Computed values

r²SCAN+rVV10 gives VSbO5 [P2_1/m] a calculated density of 5.17 g/cc, a decomposition energy ΔE_d (compound minus competing phases) of 120 meV per atom and an energy of cohesion of 5.03 eV per atom.

DFT (r2SCAN) predicts that Ga2TaSbO8 [Pc] has a calculated density of 7.27 g/cc, a decomposition energy ΔE_d (compound minus competing phases) of 16 meV per atom and an energy of cohesion of 5.43 eV per atom.

DFT (r2SCAN) predicts that Ti3WC4 [R-3m] has a calculated density of 7.70 g/cc, a decomposition energy ΔE_d (compound minus competing phases) of 4 meV per atom, an energy of cohesion of 7.36 eV per atom and an electronic density of states at the Fermi level N(E_F) of 0.10 per eV per atom.

DFT (r2SCAN) gives Ir3BeSi2 [P-3m1] a calculated density of 14.35 g/cc, a decomposition energy ΔE_d (compound minus competing phases) of 239 meV per atom, an energy of cohesion of 6.25 eV per atom and an electronic density of states at the Fermi level N(E_F) of 0.58 per eV per atom.

DFT (r2SCAN) gives K3HgInTeS3 [P2_1/c] a calculated density of 3.80 g/cc, a decomposition energy ΔE_d (compound minus competing phases) of 22 meV per atom and an energy of cohesion of 2.87 eV per atom.

DFT (r2SCAN) predicts that AgSc3S4Cl2 [P1] has a calculated density of 3.19 g/cc, a decomposition energy ΔE_d (compound minus competing phases) of 21 meV per atom and an energy of cohesion of 4.87 eV per atom.

r²SCAN+rVV10 predicts that Rb6Mg5Br2Cl14 [I4mm] has a calculated density of 3.03 g/cc, a decomposition energy ΔE_d (compound minus competing phases) of 23 meV per atom and an energy of cohesion of 3.53 eV per atom.

r²SCAN+U+rVV10 predicts that NiAs2O4 [P4_2/mbc] has a calculated density of 4.78 g/cc and a decomposition energy ΔE_d (compound minus competing phases) of -39 meV per atom.